Computed values

PET-OMat-S (machine-learned potential) predicts that Sr₂PtAgAs₂ (P6̄m2) has a lowest zone-center optical phonon frequency (negative if imaginary) of 51.84 cm⁻¹.

PET-OMat-S (machine-learned potential) predicts that ordered W₀.₅Mo₀.₅Sb (P6̄m2) has a lowest zone-center optical phonon frequency (negative if imaginary) of 140.4 cm⁻¹.

PET-OMat-S (machine-learned potential) gives ZnSiPAs (R3m) a lowest zone-center optical phonon frequency (negative if imaginary) of 76.01 cm⁻¹.

optB88-vdW predicts that TaSnS₄ (P2/m) has a lowest zone-center optical phonon frequency (negative if imaginary) of -60.54 cm⁻¹.

SevenNet-0 (machine-learned potential) gives TiCrO₄ (Cmmm) a lowest zone-center optical phonon frequency (negative if imaginary) of -108.6 cm⁻¹.

PET-MAD-S 1.6 (machine-learned potential) predicts that ordered Sc₀.₆Al₀.₄N (C2/m) has a lowest zone-center optical phonon frequency (negative if imaginary) of 123.4 cm⁻¹.

PET-MAD-S 1.6 (machine-learned potential) predicts that AgCuBr₂ (R3m) has a lowest zone-center optical phonon frequency (negative if imaginary) of 21.51 cm⁻¹.

PET-OMat-S (machine-learned potential) gives ordered Hf₀.₇₅Zr₀.₂₅N (R3̄m) a lowest zone-center optical phonon frequency (negative if imaginary) of 87.04 cm⁻¹.